DFT results

According to LAK, InGa3P2As2 (Cm) (remark: doubtful: it includes the strain energy of another functional's geometry) has a ΔH_mix relative to In2PAs (Pmc21) and Ga2PAs (Pmc21) of 28.82 meV atom⁻¹.
According to LAK, In5Ga3P4As4 (Cm) (remark: doubtful: it includes the strain energy of another functional's geometry) has a ΔH_mix relative to In2PAs (Pmc21) and Ga2PAs (Pmc21) of 27.24 meV atom⁻¹.
According to GFN1-xTB (tight binding), In3Ga5P4As4 (Cm) has a ΔH_mix relative to In2PAs (Pmc21) and Ga2PAs (Pmc21) of -152.9 meV atom⁻¹.